Compound	Method	Remark	Result
scission of surface-bound CNH into surface-bound NH and a carbon adatom on the Al/Co termination of CoAl(110)	optB88-vdW//rev-vdW-DF2	not checked against measurements	ΔE$_r$ (each adsorbed species calculated separately) -0.42 eV
reaction 5 TaI5(g) + 6 NH3(g) → Ta5N6(s) + 9 H2(g) + 25/2 I2(g)	r²SCAN+rVV10//rev-vdW-DF2	this method missed its lab check, putting depositions too far uphill	electronic contribution to the reaction energy 9.86 eV; ΔG at 200 °C with each gas at 1 bar 2.55 eV; ΔG at 300 °C with each gas at 1 bar 1.47 eV; ΔG at 400 °C with each gas at 1 bar 0.39 eV